LiNi2P2 (I4/mmm) | PET-OMat-S (machine-learned potential) | lowest q = 0 optical phonon frequency ν_opt (minus sign if imaginary) 150.8 cm^-1
SrLa2S2F4 (I4/mmm), +1% biaxial strain in the (001) plane, other dimensions held | PBEsol | lowest q = 0 optical phonon frequency ν_opt (minus sign if imaginary) 70.44 cm^-1